We ran revTPSS on ZrCuAl2 (P4/mmm) and found that its E$_{form}$ is -0.42 eV atom⁻¹.

When Zr6Ti4MgAg (I4/mmm) is calculated with PET-MAD-S 1.6 (machine-learned potential) (remark: doubtful: it relaxed to a cell whose proportions differ from the given one's by over 8%), the E$_{form}$ is 0.03 eV atom⁻¹.

We ran PBEsol on ordered LiBa$_{0.5}$Ca$_{0.5}$Sb$_{0.5}$As$_{0.5}$ (C2/m) (remark: doubtful: it relaxed to a cell whose proportions differ from the given one's by over 8%) and found that its E$_{form}$ is -1.00 eV atom⁻¹.

When GaV$_3$N (Cmcm) is calculated with r²SCAN+D3(BJ)-ATM, the E$_{form}$ is -0.79 eV atom⁻¹.

We ran PBEsol on BiMg$_4$SbAs$_2$O$_{12}$ (Amm2) and found that its E$_{form}$ is -1.95 eV atom⁻¹.

When AgPd$_2$Ca$_2$ (Immm) is calculated with r²SCAN, the E$_{form}$ is -0.61 eV atom⁻¹.

When Sc$_2$GeSe (R$\bar{3}$m) is calculated with HSE06 (remark: doubtful: it includes the strain energy of another functional's geometry), the E$_{form}$ is -1.41 eV atom⁻¹.

When Mo$_2$Zr$_5$ (I4/mmm) is calculated with PET-OMAD-S (machine-learned potential), the E$_{form}$ is 0.03 eV atom⁻¹.

When Tl$_2$SnSe$_2$O$_8$ (R$\bar{3}$m) is calculated with PBEsol, the E$_{form}$ is -0.87 eV atom⁻¹.

When Ga$_2$Mg$_2$S$_5$ (P$\bar{3}$m1) is calculated with PET-OMAD-S+D3(BJ) (machine-learned potential), the E$_{form}$ is -1.16 eV atom⁻¹.

When Ti$_3$Te (Pm$\bar{3}$m) is calculated with PBEsol, the E$_{form}$ is -0.35 eV atom⁻¹.

When BiSbIn$_2$O$_6$ (R3) is calculated with MACE-MPA-0+D3(BJ) (machine-learned potential), the E$_{form}$ is -1.60 eV atom⁻¹.

We ran mBEEF on Au2Sn (I4/mmm) and found that its E$_{form}$ is -0.14 eV atom⁻¹.

When ordered SnS$_{1.5}$Se$_{0.5}$ (Pm) is calculated with RPA@r²SCAN, the E$_{form}$ is -0.56 eV atom⁻¹.

We ran rVV10 on LaScO3 (R-3) (remark: doubtful: it includes the strain energy of another functional's geometry) and found that its E$_{form}$ is -3.64 eV atom⁻¹.

When MoTi3C4 (I4/mmm) is calculated with PBEsol, the E$_{form}$ is -0.76 eV atom⁻¹.